Relaxed structures from a DFT study of gaseous Cu(nacnac)(CNMe); name: (N,N'-dimethyl-2,4-pentanediiminato)(methyl isocyanide)copper

They can include metastable forms and fragments. An ion may have rearranged or come apart. Learned potentials proposed many of the starting structures.

The neutral form of Cu(nacnac)(CNMe) (9 C, 1 Cu, 16 H and 3 N atoms, singlet), relaxed in ωB97X-D3(BJ):
29
pbc="F F F"
Cu -0.68 -0.093 -0.592
C 3.383 -1.148 0.294
C 1.982 -0.565 0.351
N 1.132 -0.823 -0.627
C 1.577 -1.664 -1.73
C 1.689 0.232 1.481
C 0.494 0.906 1.821
C 0.517 1.686 3.124
N -0.608 0.896 1.091
C -1.765 1.64 1.57
H 3.974 -0.851 1.169
H 3.349 -2.249 0.255
H 3.912 -0.812 -0.612
H 2.438 -1.232 -2.274
H 0.755 -1.776 -2.45
H 1.871 -2.678 -1.401
H 2.505 0.344 2.196
H 1.492 1.603 3.62
H 0.307 2.753 2.947
H -0.257 1.317 3.816
H -1.562 2.722 1.675
H -2.587 1.527 0.851
H -2.129 1.278 2.55
C -2.063 -0.284 -1.806
N -2.932 -0.405 -2.571
C -3.991 -0.552 -3.504
H -4.957 -0.411 -2.997
H -3.958 -1.557 -3.948
H -3.888 0.198 -4.3

The cation of Cu(nacnac)(CNMe) (9 C, 1 Cu, 16 H and 3 N atoms, charge +1, doublet), relaxed in ωB97X-D3(BJ):
29
pbc="F F F"
Cu 0.118 0.297 -0.894
C 2.145 -0.869 2.79
C 1.106 -0.548 1.741
N 1.443 -0.151 0.548
C 2.864 -0.019 0.239
C -0.275 -0.706 2.13
C -1.514 -0.5 1.417
C -2.788 -0.78 2.18
N -1.535 -0.094 0.181
C -2.831 0.088 -0.466
H 1.685 -1.185 3.735
H 2.777 0.01 2.991
H 2.81 -1.675 2.443
H 2.982 0.318 -0.797
H 3.386 -0.982 0.359
H 3.347 0.714 0.906
H -0.409 -1.046 3.159
H -2.584 -1.114 3.204
H -3.415 0.124 2.229
H -3.379 -1.558 1.673
H -2.681 0.435 -1.494
H -3.396 -0.858 -0.491
H -3.441 0.832 0.073
C 0.346 0.889 -2.67
N 0.485 1.251 -3.758
C 0.657 1.698 -5.103
H -0.013 2.548 -5.288
H 1.701 2.006 -5.25
H 0.412 0.875 -5.788

The anion of Cu(nacnac)(CNMe) (9 C, 1 Cu, 16 H and 3 N atoms, charge -1, doublet), relaxed in ωB97X-D3(BJ):
29
pbc="F F F"
Cu 0.208 -0.864 -0.617
C -2.938 1.801 0.857
C -1.622 1.052 0.693
N -1.483 0.187 -0.283
C -2.596 -0.036 -1.189
C -0.614 1.361 1.646
C 0.698 0.829 1.753
C 1.539 1.369 2.903
N 1.207 -0.072 0.945
C 2.565 -0.532 1.171
H -3.175 2.384 -0.049
H -2.9 2.49 1.712
H -3.774 1.099 1.013
H -2.888 0.878 -1.745
H -2.3 -0.793 -1.928
H -3.503 -0.409 -0.673
H -0.886 2.105 2.399
H 2.462 1.841 2.529
H 0.981 2.115 3.487
H 1.846 0.557 3.582
H 3.313 0.282 1.094
H 2.699 -1.008 2.163
H 2.812 -1.282 0.407
C 0.652 -2.142 -1.897
N 0.95 -2.981 -2.759
C 1.565 -2.619 -4.046
H 0.923 -2.964 -4.876
H 1.717 -1.524 -4.141
H 2.54 -3.127 -4.15
